Calculated properties

compound & symmetry & functional & result \\
\hline
PbTlKSe$_{2}$ & C2/m & r²SCAN+rVV10 & m*$_{h}$,b 0.47 m_e; valence-band hole effective mass at an angle of 18° to the reciprocal axis c* 1.4 m_e; valence-band hole effective mass at an angle of 18° to a 2.4 m_e \\
Ba2Ta6O15(SeO3)2 & C2/m & DFT (r2SCAN) & hole effective mass along a 1.9 m_e; m*$_{h}$,b 2.7 m_e \\
Mo$_{2}$AgYbO$_{8}$ & I$\bar{4}$ & DFT (r2SCAN) & hole effective mass m$_{h}$* in the (001) plane 8.9 m_e; hole effective mass along [001] 24 m_e \\
SrAuScTe3 & P21/m & r²SCAN+rVV10 & m*$_{h}$,b 0.13 m_e; hole effective mass m$_{h}$* at 20° from the (100) normal 0.82 m_e; hole effective mass m$_{h}$* at 13° to the [10$\bar{1}$] axis 1.4 m_e \\
VKRb$_{2}$F$_{6}$ & C2/m & r²SCAN+U & m*$_{h}$,b 46 m_e \\
SbBO3 & C2/c & r²SCAN+rVV10 & hole effective mass along [001] 3.1 m_e; m*$_{h}$,b 4.7 m_e; effective mass of holes normal to the (100) plane 8.6 m_e \\
MnCuLa$_{2}$O$_{6}$ & C2/m & r²SCAN+U & effective mass of holes normal to the (100) plane 0.39 m_e; hole effective mass along [001] 4.0 m_e; m*$_{h}$,b 4.2 m_e \\
Ti$_{3}$CoLa$_{2}$O$_{10}$ & I$\bar{4}$m2 & r²SCAN+U & hole effective mass m$_{h}$* in the (001) plane 6.4 m_e \\
Co(NO$_{3}$)$_{2}$·2H$_{2}$O & P2$_{1}$/c & r²SCAN+U+rVV10 & m* of holes at 11° from the c-axis 7.8 m_e; m*$_{h}$,b 11 m_e; hole effective mass m$_{h}$* at 11° from the (100) normal 28 m_e \\
NpMg$_{3}$Li$_{2}$S$_{6}$ & C2/m & DFT (r2SCAN) & m* of holes at 2° from the c-axis 3.0 m_e; m*$_{h}$,b 15 m_e; hole effective mass m$_{h}$* at 2° from the (100) normal 20 m_e \\
PaLi$_{5}$O$_{5}$ & C2/m & DFT (r2SCAN) & m* of holes at 3° from the c-axis 1.2 m_e; hole effective mass m$_{h}$* at 3° from the (100) normal 2.5 m_e; m*$_{h}$,b 5.7 m_e \\
PaPmSr$_{2}$S$_{6}$ & P2$_{1}$/c & r²SCAN+rVV10 & valence-band hole effective mass at an angle of 5° to the reciprocal axis c* 0.77 m_e; valence-band hole effective mass at an angle of 5° to a 5.0 m_e; m*$_{h}$,b 5.2 m_e \\
TlCs$_{3}$F$_{6}$ & I4/mmm & DFT (r2SCAN) & hole effective mass m$_{h}$* in the (001) plane 1.1 m_e \\
FeSb$_{2}$F$_{12}$ & P$\bar{1}$ & r²SCAN+U+rVV10 & hole effective mass along a 14 m_e \\
PbInTiI6 & P1 & r²SCAN+U+rVV10 & hole effective mass m$_{h}$* at 3° to the [1$\bar{1}$$\bar{1}$] axis 0.97 m_e; hole effective mass m$_{h}$* at 8° to the [01$\bar{1}$] axis 1.9 m_e; hole effective mass m$_{h}$* at 13° to the [111] axis 6.6 m_e \\
NpBa$_{2}$KS$_{5}$ & Immm & r²SCAN+rVV10 & hole effective mass along a 1.0 m_e; m*$_{h}$,b 14 m_e \\